DFT results

compound	space group	system	functional	calculated band-gap energy [eV]	lab value
Ba₃Mg₆Pt₃Ag₂Au	Fmm2	-	r2SCAN	0.00	-
NaAu₃ZrSe₂S₂	Cmm2	on the lattice of NaAg3ZrSe2S2	HSE06	0.92	-
Ga2AlAs3	Cm	-	WC	0.62	-
AlBN₂	C2/m	-	LDA	3.10	-
Cr	Fm-3m	-	HSE06	0.00	Cr (phase not stated): band gap 0 eV (metallic, no gap)
Rb2LiCrH6	P-3m1	-	CAM-B3LYP	8.16	-
NiCo₆Ag	P4/mmm	-	HSE06	0.00	-
γ′-Ni₃Al	-	+1.6% uniaxial strain along [111]	HSE12s	0.00	unstrained Ni3Al (Cu3Au type, Pm-3m): band gap 0 eV (a metal, no gap)
Sn₂C₃Si₃	Amm2	-	PBEsol	0.00	-
TiMnO₃-II	-	at 7.5 GPa	HSE06	3.00	-
Co2Pt2NiAl	C2/m	-3% uniaxial strain along [001]	r2SCAN	0.00	-
SrCF	C2/m	-1.5% biaxial strain in the (001) plane	HSE06	5.10	-